First-principles data

cerium lead boride Ce3PbB in Pm-3m / r²SCAN / magnetic moment: 0.59 μB per atom